Computed values

Q: What does LDA give for Ga substituting for Cd (site 1 of 2) in MgCdZn2O4 in Pm (1 in 4)?
A: The a-axis lattice constant is 5.257 angstrom, the b is 3.276 angstrom, the c is 11.37 angstrom, the ⟨dNN⟩ (dopant site, 4-fold coordination) is 1.870 angstrom and the relative variation of the volume per atom is -1.592 %.

Task: estimate the GGA-PBEsol result for the (110) surface of HfTiSi4 in F222 (6.3 Å film).
Answer: average nearest-neighbor distance 2.481 angstrom, separation of the film's two opposite outermost atomic planes 5.614 angstrom and shortest interatomic distance 2.414 angstrom

Task: estimate the r²SCAN result for InGaAl2O6 in R3 (remark: doubtful: it includes the strain energy of another functional's geometry).
Answer: formation energy -2.55 eV/atom

Task: estimate the HSE result for the Na_Mg defect in Rb2Mg2SbBi in No. 99 (1 out of 8).
Answer: calculated widest gap in the density of states around EF 0.788 eV, calculated highest occupied to lowest unoccupied eigenvalue gap 0.246 eV, net μ_spin per cell 1 μ_B and largest local magnetic moment (spin contribution) 0.231 μ_B